With PET-OMAD-S (machine-learned potential), we obtain for Mg$_{6}$IrRh$_{2}$Cu$_{3}$ (No. 12) (under an applied pressure of 6 GPa) a lowest zone-center optical phonon frequency (negative if imaginary) of 52.26 1/cm. With HSE06, we obtain for hcp Ag (P63/mmc) a lowest zone-center optical phonon frequency (negative if imaginary) of 69.82 1/cm.